Tb3Pd3Ga8 (space group Imm2), (100)-oriented surface by RPBE -> energy of hydrogen adsorption with the revised Perdew–Burke–Ernzerhof (RPBE) functional -0.24 eV
trippkeite copper(II) metaarsenite, (110)-oriented surface by r2SCAN+U -> γ_surf 0.2 J/m^2